Computed values

Calculations on Zn_Hf point defect close to the interface of amorphous HfO2 on amorphous InGaZn4O7 (at a depth of 1.1 Å in amorphous HfO2 from interface 2, 6-fold coordinated by O) with TASK (remark: one site in one model; a metastable level in HSE06; involves a charge at which the stack's own anions bond to each other; the same calculation in HSE06 missed its lab check) yield a defect level (0/-1) above EV of a-InGaZn4O7 of 0.30 eV. With DFT-HSE06, we obtain for gallium interstitial close to the amorphous Al2O3/amorphous InGaZn4O7 interface (0.2 Å past interface 1 into the amorphous Al2O3, for q = +3 bound to 4 O, for q = +1 bound to 3 O + 2 Zn) (remark: one site in one model; a metastable level; this method missed its lab check) a defect level (+2/+1) above EV of a-InGaZn4O7 of 2.00 eV, a depth of the (+2/+1) defect level below the conduction band edge of amorphous InGaZn4O7 of 0.48 eV, a defect level (+2/+1) above EV of a-Al2O3 of 1.86 eV and a depth of the (+2/+1) defect level below the conduction band edge of amorphous Al2O3 of 3.58 eV.